| Formula | Space group | Case | Functional | Result |
|---|---|---|---|---|
| EuLaPo2 | P4/mmm, No. 123 | +0.75% shear strain between [001] and [100] | TM | electronic density of states near the Fermi level (within about 0.2 eV) 0.512 states/eV per atom; Fermi-surface average of vF 5.353 10⁵ m/s; spin polarization around the Fermi energy 21.41 %; maximum site-projected spin moment 6.526 μ_B; strain-induced change in total energy 0.071 meV per atom; shearing stress (τ) 0.074 GPa |
| CdZnGe2Bi4 | I-4, No. 82 | - | PBEsol+D3(BJ) | electronic density of states near the Fermi level (within about 0.2 eV) 0.132 states/eV per atom |
| VW2S5Te | Cm, No. 8 | - | rVV10 | electronic density of states near the Fermi level (within about 0.2 eV) 0.323 states/eV per atom; spin polarization around the Fermi energy -3.33 %; maximum site-projected spin moment 0.443 μ_B |
| Ta6Te3S | Amm2 | -2% uniaxial strain along [010] | MGGAC | electronic density of states near the Fermi level (within about 0.2 eV) 0.558 states/eV per atom |
| Y4PAsBi2 | P2/m | on the lattice of Sc4PAsBi2 | DFT-PBEsol | electronic density of states near the Fermi level (within about 0.2 eV) 0.245 states/eV per atom |
| AuPd5Ta4 | Cmmm, No. 65 | - | HSE12 | electronic density of states near the Fermi level (within about 0.2 eV) 0.429 states/eV per atom |
| LiNiP | P4/nmm | - | DFT-r2SCAN | electronic density of states near the Fermi level (within about 0.2 eV) 0.649 states/eV per atom; free-carrier plasma energy averaged over all directions 5.282 eV; ħω_p,ab 5.831 eV; ħω_p,c 3.962 eV; ρ × λ (directional average) 8.505 10⁻¹⁶ Ω m²; basal-plane resistivity scaling figure of merit (ρ0λ) 7.059 10⁻¹⁶ Ω m² |
| ordered Sn0.125Si0.875 | P3m1, No. 156 | -2.4% uniaxial strain along [1-100], other dimensions held | DFT-r2SCAN | electronic density of states near the Fermi level (within about 0.2 eV) 0.067 states/eV per atom; strain-induced change in total energy 6.258 meV per atom; uniaxial stress σ (positive in tension) -3.876 GPa |
| InAgZr2 | P4/mmm, No. 123 | - | DFT (LDA) | electronic density of states near the Fermi level (within about 0.2 eV) 0.749 states/eV per atom; Fermi-surface average of vF 3.847 10⁵ m/s |
| Pb3Ge7 | R3m, No. 160 | on the lattice of Sn3Ge7 | DFT (LDA) | electronic density of states near the Fermi level (within about 0.2 eV) 0.153 states/eV per atom |
| FeTi2H2 | I4/mmm, No. 139 | - | DFT-HSE06 | electronic density of states near the Fermi level (within about 0.2 eV) 0.149 states/eV per atom |
| Al3PtBa | I4mm, No. 107 | on the lattice of BaPtSi3 | r²SCAN+SOC | electronic density of states near the Fermi level (within about 0.2 eV) 0.542 states/eV per atom |
| NbPt2 | Immm | -0.8% biaxial strain in the (001) plane | SOGGA11 | electronic density of states near the Fermi level (within about 0.2 eV) 0.520 states/eV per atom; Fermi-surface average of vF 6.428 10⁵ m/s; strain-induced change in total energy 3.126 meV per atom; average in-plane stress (σxx + σyy)/2 (tensile > 0) -3.854 GPa |
| PtMgSi | F-43m, No. 216 | - | MS1 | electronic density of states near the Fermi level (within about 0.2 eV) 0.434 states/eV per atom; Fermi-surface average of vF 9.043 10⁵ m/s |
| BaPt3 | R-3m | - | vdW-DF-cx | electronic density of states near the Fermi level (within about 0.2 eV) 0.543 states/eV per atom |
| Zn2AgAu2Ca | P-3m1, No. 164 | -2% biaxial strain in the (0001) plane | r²SCAN+SOC | electronic density of states near the Fermi level (within about 0.2 eV) 0.344 states/eV per atom; strain-induced change in total energy 8.787 meV per atom; average in-plane stress (σxx + σyy)/2 (tensile > 0) -3.647 GPa |